According to TASK, the Y2RhSn (100) surface (space group No. 11) (17.4 Å film) has a work function of 3.41 eV.
At the DFT (r2SCAN) level, the AgZn2Ga (11-20) surface (space group No. 160) (4.4 Å film) (remark: doubtful: it includes the strain energy of another functional's geometry) shows a surface energy of 0.80 J/m².
According to SevenNet-0 (machine-learned potential), neutral Al_Ge in Ni4AlGe (space group No. 26) (24-atom cell, from the pure elements) has a formation energy of -0.63 eV.
At the DFT (PBEsol) level, O substituting for N (next to 1 Ge and 3 Si) in ZrGe2Si3N8 (space group Imm2) (1 in 16) shows a substitution energy of -1.08 eV.
According to DFT (r2SCAN), S substituting for Se (site 2 of 4) in TlSbSe2 (space group P1) (1 in 24) has a substitution energy of 0.00 eV.
According to hybrid DFT (HSE06), the (100) surface of Ga2AlNP2 (space group I-4m2) (7.3 Å film) has a computed band gap of 1.48 eV.
At the DFT-LDA level, La_Ba in Ba2Cu6P3 (space group No. 189) (1 in 6) (remark: doubtful: it includes the strain energy of another functional's geometry) shows a substitution energy of -0.72 eV.
At the r2SCAN+rVV10 level, neutral V_I (1-fold site) in MnI4 (space group No. 2) (30-atom cell) shows a computed gap between filled and empty levels of 0.000 eV.
According to r2SCAN+rVV10, neutral Co_Ru (site 1 of 4) in Ru7CoAl8 (space group No. 65) (32-atom cell) has a density of states within about 0.4 eV of the Fermi level of 0.686 states/eV per atom.
According to WC, the WRh2Cu (100) surface (space group No. 139) (7.7 Å film) has a work function of 4.76 eV.
At the r2SCAN+SOC level, the Y3Au5 (10-10) surface (space group No. 189) (18.9 Å film) (remark: doubtful: it includes the strain energy of another functional's geometry) shows a surface energy of 1.35 J/m².
At the DFT (PBEsol) level, the Mg2Y (001) surface (space group No. 141) (20.6 Å film) shows a density of states within about 0.2 eV of the Fermi level of 1.131 states/eV per atom.
At the DFT-LDA level, the Pd2ZnIn (110) surface (space group No. 225) (6.7 Å film) shows a computed band gap of 0.00 eV.
According to hybrid DFT (HSE06), neutral V_Bi in MnPd6Bi (space group No. 123) (32-atom cell, from the pure elements) (remark: doubtful: it includes the strain energy of another functional's geometry) has a formation energy of 3.01 eV.
According to hybrid DFT (HSE06), Au substituting for Hg in AgCuHgSiSe4 (space group I-4) (1 in 4) has a computed widest gap near the Fermi level of 0.625 eV and a computed gap between filled and empty levels of 0.000 eV.
At the DFT (PBEsol) level, the PdAu2Sn4 (110) surface (space group No. 12) (3.9 Å film) shows a work function of 4.40 eV.
At the DFT-LDA level, RuPd8 (space group No. 139) shows a net magnetic moment of 0.21 μB per atom.
According to DFT (PBEsol), the AgCu6 (100) surface (space group No. 71) (6.6 Å film) has a work function of 4.42 eV.
At the DFT (r2SCAN) level, neutral V_C (site 1 of 4) in SnSi3C2Ge2 (space group No. 156) (48-atom cell) shows a largest shift of a host atom of 0.711 Å.
According to TASK, neutral V_S in CrAg3S4 (space group No. 121) (32-atom cell) has a density of states within about 0.4 eV of the Fermi level of 0.376 states/eV per atom, a spin polarisation near the Fermi level of 60.68 %, a net spin moment of the cell of 5.569 μB and a largest spin moment on one atom of 2.744 μB.
At the DFT (PBEsol) level, La6Ag6BiSb5 (space group No. 36) (far pair) shows a computed gap between filled and empty levels of 0.000 eV.
According to DFT (PBEsol), neutral N_i in Hf4GeC2Bi (space group No. 187) (32-atom cell) has a density of states within about 0.4 eV of the Fermi level of 0.353 states/eV per atom.
At the rVV10 level, V substituting for Ta in TaSnPtS6 (space group P1) (1 in 4) (remark: doubtful: it relaxed to a cell whose proportions differ from the given one's by over 8%) shows a substitution energy of 0.02 eV.
According to DFT (r2SCAN), the (110) surface of Sc3Pd2 (space group P4/mmm) (9.2 Å film) has a work function of 3.41 eV.
At the PBEsol+DMFT level, SrTiF5 (space group C2/c) shows a largest lasting moment of a d shell in the paramagnet of 0.986 μB and a largest instantaneous moment of a d shell of 1.214 μB.
At the DFT (r2SCAN) level, the TaCuZn2 (110) surface (space group No. 99) (4.0 Å film) shows a mean distance to the nearest neighbour of 2.560 Å, a distance between the film's outermost nuclei of 2.694 Å and a shortest distance between two atoms of 2.497 Å.
According to rev-vdW-DF2, TaW2Mo5 (space group No. 131) has a computed band gap of 0.00 eV.
At the DFT (r2SCAN) level, the LaIrAuGa2 (100) surface (space group No. 129) (8.6 Å film) shows a work function of 3.66 eV.
According to TASK, a neutral Co vacancy in AuCoO2 (space group R-3m) (28-atom cell) (remark: doubtful: the moment doesn't fit the electron count, so bands are partly filled on this k-mesh) has a net spin moment of the cell of 21.43 μB and a largest spin moment on one atom of 2.915 μB.
At the DFT (PBEsol) level, the BaMg2FeH8 (10-10) surface (space group No. 164) (3.9 Å film) shows an ionization potential of 3.66 eV.
At the DFT (PBEsol) level, a neutral In vacancy (6-fold site) in PtAu3In2 (space group C2/m) (36-atom cell, from the pure elements) shows a formation energy of 1.65 eV.
According to hybrid DFT (HSE06), Cs_Rb (site 2 of 2) in Rb2PdF2Cl2 (space group No. 25) (1 in 8) (remark: doubtful) has a computed widest gap near the Fermi level of 3.538 eV.